[DFT (r2SCAN)] CaGeSeO6 [P-31c]: energy offset between the first and second valence bands = 0.00 eV
[r²SCAN shifted to the HSE06 gap] CsNaSiF6 [P312, #149]: absorption threshold for vertical transitions at α = 1 μm⁻¹ = 9.46 eV, theoretical offset of the absorption onset above the band gap = 0.73 eV, absorption threshold for vertical transitions at α = 10 μm⁻¹ = 10.11 eV, optical absorption coefficient for vertical transitions at a wavelength of 589 nm = 0.00 per μm, ideal PCE at 0.5 μm absorber thickness (direct transitions only) = 0.0 %
[r²SCAN+rVV10] CsEuBi [P4/nmm, #129]: cell volume per atom = 47.1 Å³ per atom
[r²SCAN+rVV10] AgSbTeSe [Cm]: interband ε_2 at 0.5 eV = 48, interband ε_2 at 0.75 eV = 52, interband ε_2 at 1 eV = 44, interband ε_2 at 1.25 eV = 29, interband ε_2 at 1.5 eV = 30, interband ε_2 at 2 eV = 14
[GW (G₀W₀@r²SCAN)] Bi2WO6 (bismuth tungstate) [Aea2, #41]: theoretical smallest valence-to-conduction band separation at the same k-point = 3.67 eV, quasiparticle weight at the valence band maximum = 0.76, Z factor at the conduction band edge = 0.79, theoretical band gap in the presence of spin-orbit coupling = 3.62 eV, theoretical minimum direct band gap with spin-orbit coupling = 3.62 eV
[DFT (r2SCAN)] RuPd2Pt [P4mm, #99]: ⟨V_Bader⟩(Ru) = 13.3 Å^3, ⟨V_Bader⟩(Pd) = 14.7 Å^3, ⟨V_Bader⟩(Pt) = 15.8 Å^3
[r²SCAN+rVV10] K2ZnPo2 [Ibam, #72]: theoretical smallest valence-to-conduction band separation at the same k-point = 1.76 eV, theoretical band gap in the presence of spin-orbit coupling = 1.10 eV
[DFT (r2SCAN)] Ca2MnCu3As4 [P-4m2, #115]: Mn quadrupolar coupling magnitude = 0.544 MHz, highest Mn NQR frequency = 0.163 MHz
[DFT (r2SCAN)] Ti2SnS4 [C2/m, #12]: elastic constant C44 = 41.7 GPa, elastic constant C55 = 25.3 GPa, elastic constant C66 = 13.8 GPa, elastic constant C15 = -7.3 GPa, elastic constant C25 = 2.1 GPa, elastic constant C35 = -21.3 GPa
[DFT (r2SCAN)] BaLaPd4Sn2 [P-6m2, #187], recoil-free γ-ray resonance absorption by tin-119: δ_IS (Sn, rel. to CaSnO3 or SnO2) = 1.63 mm/s, nuclear quadrupole splitting of Sn = -0.94 mm/s, electric field gradient (EFG) V_zz at tin nuclei = 11.4 ×10²¹ V/m², quadrupole asymmetry parameter for tin = 0.00
[r²SCAN+rVV10] Ac3Bi2Te [Immm, #71]: orbital-resolved DOS at E_F for Ac 6d (eV⁻¹ per Ac atom) = 0.51, orbital-resolved DOS at E_F for Ac 5f (eV⁻¹ per Ac atom) = 0.066, orbital-resolved DOS at E_F for Bi 6s (eV⁻¹ per Bi atom) = 0.002, orbital-resolved DOS at E_F for Bi 6p (eV⁻¹ per Bi atom) = 0.073, orbital-resolved DOS at E_F for Te 5s (eV⁻¹ per Te atom) = 0.002, orbital-resolved DOS at E_F for Te 5p (eV⁻¹ per Te atom) = 0.040
[DFT (r2SCAN)] Sc3AuGa5 [P-62m, #189]: elastic constant C11 = 172 GPa, elastic constant C12 = 59.2 GPa, elastic constant C13 = 71.2 GPa, elastic constant C33 = 172 GPa, elastic constant C44 = 83.0 GPa
[r²SCAN+rVV10 shifted to the HSE06 gap] C14H16F3NO2 [P-1, #2]: RI at 589 nm (vibration direction 8° from b) = 1.59, n (λ = 589 nm, E at 15° to a) = 1.71, refractive index at 589 nm at 34° to the c axis = 1.75
[r²SCAN shifted to the HSE06 gap] KTl2NpF8 [I-4m2, #119]: n_∞ = 1.79, electronic part of the relative permittivity (ε_el) = 3.21, index of refraction n for 589 nm light = 2.06, optical birefringence (λ → ∞) = 0.033, birefringence (λ = 589 nm) = 0.121, absorption threshold for vertical transitions at α = 1 μm⁻¹ = 2.05 eV
[DFT (r2SCAN)] Pt8In2As [P4/mmm, #123]: arsenic 4s occupation number per atom = 1.6, DOS-weighted average of E − E_F over occupied As 4s states = -12.82 eV, arsenic 4p occupation number per atom = 3.5, DOS-weighted average of E − E_F over occupied As 4p states = -5.62 eV
[hybrid DFT (HSE06)] Cs4Au3As [Pmm2]: theoretical smallest valence-to-conduction band separation at the same k-point = 0.32 eV, theoretical band gap in the presence of spin-orbit coupling = 0.18 eV, theoretical minimum direct band gap with spin-orbit coupling = 0.39 eV